How well do first-principles methods describe PbLu2Se4 (Pnma)?

Density
- calculated, DFT (r2SCAN): 7.74 g/cm³
- calculated, hybrid DFT (HSE06): 7.68 g/cm³
- calculated, r²SCAN+rVV10: 7.88 g/cm³
- experiment: 7.8206 g/cm³ (orthorhombic, calculated from X-ray cell)